HSE06 hybrid DFT predicts that a nanosheet of InI has a calculated smallest direct gap of 2.791 eV. PBE0@PBE gives a nanosheet of PtTe2 (+0.75% uniaxial strain along a shortest lattice vector) a calculated smallest direct gap of 1.897 eV.